When W2Ni6Mg3Zn in I4mm is calculated with DFT-r2SCAN, the DOS within ~0.4 eV of EF is 0.519 states/eV per atom, the highest Γ-point phonon frequency of the simulation cell is 401.1 1/cm and the excess enthalpy over a mechanical mixture of P4/mmm WNi₃Zn₂ and P4/mmm WNi₃Mg₂ is -7.774 meV atom⁻¹. We ran DFT-HSE06 on monoclinic MnPt₂Fe in C2/m, #12 (remark: doubtful: the cell isn't fully relaxed) and found that its DOS within ~0.4 eV of EF is 0.256 states/eV per atom, its spin polarization near the Fermi level is -22.95 % and its largest atomic spin magnetic moment is 4.366 μB. We ran HISS on tetragonal Al₆NiCo₃Ti₂ in I4mm, #107 (at 1.5 GPa) and found that its DOS within ~0.4 eV of EF is 0.275 states/eV per atom. When monoclinic Al₄GaInN₅As in Cm, #8 is calculated with DFT (LDA), the DOS within ~0.4 eV of EF is 0.058 states/eV per atom. We ran r2SCAN+rVV10 on tetragonal Al₆Pd₄RuCo in I4/mmm, #139 and found that its DOS within ~0.4 eV of EF is 0.300 states/eV per atom. When triclinic CaSrN₂H in P1̄, #2 is calculated with rVV10, the DOS within ~0.4 eV of EF is 0.388 states/eV per atom. We ran DFT-r2SCAN on trigonal Rh₂SrAs₂ in P3₂21, #154 and found that its DOS within ~0.4 eV of EF is 0.280 states/eV per atom. When orthorhombic Zr₂N in Pnnm, #58 is calculated with TM, the DOS within ~0.4 eV of EF is 0.503 states/eV per atom. We ran optB88-vdW on TiVB4 in P6/mmm (1 + 1 superlattice) and found that its DOS within ~0.4 eV of EF is 0.338 states/eV per atom, its direction-averaged Drude plasma frequency is 5.408 eV, its basal-plane Drude plasma energy ħω_p is 5.553 eV, its bare c-axis plasma frequency ωp,c is 5.105 eV, its product of resistivity and electron mean free path, averaged over directions is 9.011 10⁻¹⁶ Ω m² and its product of resistivity and electron mean free path in the ab plane is 8.390 10⁻¹⁶ Ω m². When orthorhombic AuMo₂ in Fmmm, #69 is calculated with rSCAN, the DOS within ~0.4 eV of EF is 0.714 states/eV per atom. We ran HSE03 on orthorhombic ordered Mo₀.₅W₀.₅NbS₂Se₂ in Pmm2, #25 and found that its DOS within ~0.4 eV of EF is 0.389 states/eV per atom. When monoclinic WMo₂Nb₃B₆ in C2, #5 is calculated with MS0, the DOS within ~0.4 eV of EF is 0.346 states/eV per atom.